MoP in P-6m2, -1.6% uniaxial strain along [0001] by SevenNet-0 (machine-learned potential) → strain energy per atom 2.623 meV per atom, uniaxial stress (tension positive) -3.580 GPa